Simulation summary

With PBEsol+D3, we obtain for the neutral point defect V_Si in C2GeSi (R3m) (supercell size: 28 atoms, reference: pure elements) a formation enthalpy of 3.95 eV.

With DFT-r2SCAN, we obtain for the neutral point defect Ti_Ni in titanium nickel silicide Ti3Ni4Si4 (C2/m) (supercell size: 33 atoms, reference: pure elements) a formation enthalpy of 2.10 eV.

Calculations on the neutral point defect Sn_Pd (site 1 of 4) in Pd9AuSn2 intermetallic (P4/mmm) (supercell size: 24 atoms, reference: pure elements) with r2SCAN+D3(BJ)-ATM yield a formation enthalpy of -1.58 eV.

Calculations on the neutral point defect V_P in Al3InN3P (Pm) (supercell size: 32 atoms, reference: pure elements) with WC (remark: doubtful: it includes the strain energy of another functional's geometry) yield a formation enthalpy of 2.56 eV.